{"compound": "a-SiO2 (4.1 OH/nm²)", "system": "B2H6 adsorbed, in-plane cell area 1.45 nm²", "method": "transition-state theory on r2SCAN+rVV10", "remark": "not checked against measurements; one patch of a glass that a learned potential made; the slab has a lower form", "activation energy of non-dissociative desorption at 250 °C (Arrhenius) [eV]": 0.28, "log10(A_des / s⁻¹) for molecular desorption at 250 °C": 14.5, "log10(k_des/s⁻¹) for molecular desorption at 150 °C": 11.2, "log10(k_des/s⁻¹) for molecular desorption at 250 °C": 11.9, "log10(k_des/s⁻¹) for molecular desorption at 350 °C": 12.3, "log10(k_des/s⁻¹) for molecular desorption at 450 °C": 12.6}